- cubic BN (F-43m) with C on 3.12% of the B sites (2.7×10²¹ cm⁻³), periodic array of neutral dopants, at the undoped r2SCAN lattice, site symmetry 3m, no spin-orbit coupling: r²SCAN (remark: not checked against measurements) mean energy of the minority-spin C p level in the conduction band (above the valence band edge) 5.35 eV, bottom of the minority-spin C p level in the conduction band (above the valence band edge) 4.61 eV, top of the minority-spin C p level in the conduction band (above the valence band edge) 5.63 eV, filling of the minority-spin C p level in the conduction band 0.0 %, share on C of the minority-spin C p level in the conduction band 39 %